Pb3Ge7C2 [Cm]
functional: PET-OMAD-S (machine-learned potential)
modulus of rigidity (Hill average): 9.41 GPa
E_VRH: 26.54 GPa
Poisson's ratio (Voigt–Reuss–Hill average): 0.410
speed of sound (longitudinal, polycrystalline): 2.946 km/s
aggregate shear-wave velocity V_S: 1.150 km/s
θ_D from elastic constants: 137.6 K

CoCu [No. 164]
functional: EAM (force field)
modulus of rigidity (Hill average): 57.63 GPa
E_VRH: 152.5 GPa
elastic tensor component C11: 233.2 GPa
elastic tensor component C12: 124.0 GPa
elastic tensor component C13: 77.59 GPa
elastic tensor component C33: 269.7 GPa

ordered Hf₀.₄Zr₀.₄Ti₀.₂S₂ [No. 166]
functional: SevenNet-l3i5 (machine-learned potential)
modulus of rigidity (Hill average): 43.84 GPa
E_VRH: 115.2 GPa
elastic tensor component C11: 283.2 GPa
elastic tensor component C12: 102.2 GPa
elastic tensor component C13: 64.11 GPa
elastic tensor component C33: 85.13 GPa

Y2Sc4InN7 [I4mm]
functional: PBEsol
modulus of rigidity (Hill average): 127.6 GPa
E_VRH: 311.3 GPa
elastic tensor component C11: 370.9 GPa
elastic tensor component C12: 83.54 GPa
elastic tensor component C13: 112.8 GPa
elastic tensor component C33: 307.7 GPa

Al₄P₃Bi [No. 38]
functional: PBE
modulus of rigidity (Hill average): 36.98 GPa
E_VRH: 93.42 GPa
Poisson's ratio (Voigt–Reuss–Hill average): 0.263
speed of sound (longitudinal, polycrystalline): 5.631 km/s
aggregate shear-wave velocity V_S: 3.193 km/s
θ_D from elastic constants: 369.3 K

ordered InP₀.₂₅Sb₀.₇₅ [No. 25]
functional: PBE
modulus of rigidity (Hill average): 21.15 GPa
E_VRH: 54.10 GPa
Poisson's ratio (Voigt–Reuss–Hill average): 0.279
empirically estimated Vickers hardness: 3.194 GPa
speed of sound (longitudinal, polycrystalline): 3.622 km/s
aggregate shear-wave velocity V_S: 2.005 km/s

CrMn₂Se₃ [No. 12]
functional: MACE-MPA-0 (machine-learned potential)
modulus of rigidity (Hill average): 25.97 GPa
E_VRH: 67.89 GPa

Fe3CoPt3Ni5 [Pmmm]
functional: EAM (force field)
modulus of rigidity (Hill average): 54.33 GPa
E_VRH: 147.8 GPa
Poisson's ratio (Voigt–Reuss–Hill average): 0.360
speed of sound (longitudinal, polycrystalline): 4.386 km/s
aggregate shear-wave velocity V_S: 2.049 km/s
θ_D from elastic constants: 301.5 K

zinc-blende gallium antimonide [No. 216]
functional: PET-MAD-S 1.6 (machine-learned potential)
modulus of rigidity (Hill average): 28.52 GPa
E_VRH: 71.58 GPa
elastic tensor component C11: 74.36 GPa
elastic tensor component C12: 35.78 GPa
elastic tensor component C44: 37.07 GPa
Poisson's ratio (Voigt–Reuss–Hill average): 0.255
experiment: shear modulus 35.4 GPa (zincblende, isotropic polycrystal average), Young's modulus 88 GPa (zincblende, isotropic polycrystal average), C11 88.42 GPa (zincblende, 298 K), C12 41.2 GPa (302 K, ultrasonic pulse-echo), C44 43.3 GPa (cubic, 298 K), Poisson's ratio 0.31 (zincblende)

Cu₂InScO₄ [No. 164]
functional: PBEsol
modulus of rigidity (Hill average): 41.57 GPa
E_VRH: 113.6 GPa
elastic tensor component C11: 195.9 GPa
elastic tensor component C12: 74.98 GPa
elastic tensor component C13: 109.3 GPa

high quartz (silicon dioxide)
functional: PBE
modulus of rigidity (Hill average): 29.62 GPa
E_VRH: 82.79 GPa
relative energy E_rel (reference: P3121 structure): 2.22 meV atom⁻¹
Poisson's ratio (Voigt–Reuss–Hill average): 0.398
speed of sound (longitudinal, polycrystalline): 8.577 km/s
experiment: shear modulus 41.5 GPa (high quartz, high-temperature phase), Young's modulus 99.1 GPa (beta quartz), Poisson's ratio 0.194 (beta quartz), longitudinal speed of sound 6.964 km/s (β-quartz, single crystal, 1000 K, Hill average from single-crystal constants, resonance)

fct iron platinum
functional: PET-OMat-S (machine-learned potential)
modulus of rigidity (Hill average): 144.6 GPa
E_VRH: 363.8 GPa
elastic tensor component C11: 504.9 GPa
elastic tensor component C12: 102.1 GPa
elastic tensor component C13: 181.6 GPa
elastic tensor component C33: 331.2 GPa

ordered Ta₀.₂₅Nb₀.₇₅P [No. 44]
functional: MACE-MPA-0 (machine-learned potential)
modulus of rigidity (Hill average): 112.9 GPa
E_VRH: 283.7 GPa
Poisson's ratio (Voigt–Reuss–Hill average): 0.256
speed of sound (longitudinal, polycrystalline): 6.638 km/s
aggregate shear-wave velocity V_S: 3.800 km/s
θ_D from elastic constants: 504.2 K

NbMo [No. 35]
functional: PET-OMat-S (machine-learned potential)
modulus of rigidity (Hill average): 56.72 GPa
E_VRH: 156.0 GPa
Poisson's ratio (Voigt–Reuss–Hill average): 0.375
speed of sound (longitudinal, polycrystalline): 5.537 km/s
aggregate shear-wave velocity V_S: 2.477 km/s
θ_D from elastic constants: 323.8 K
experiment: Nb0.5Mo0.5 (alloy, bcc, Im-3m): Debye temperature 380 K (calorimetric)

Ta₂NbCN₂ [No. 6]
functional: MACE-MPA-0 (machine-learned potential)
modulus of rigidity (Hill average): 83.10 GPa
E_VRH: 226.2 GPa

beta-InSe [P63/mmc]
functional: LDA
modulus of rigidity (Hill average): 14.58 GPa
E_VRH: 37.45 GPa
elastic tensor component C11: 70.82 GPa
elastic tensor component C12: 23.64 GPa
elastic tensor component C13: 13.10 GPa